Computed values

formula, symmetry, method, mean Bader charge on yttrium atoms [e], mean Bader charge on magnesium atoms [e], mean Bader charge on aluminum atoms [e]
YMgAl, No. 189, DFT (r2SCAN), 1.46, 1.34, -2.80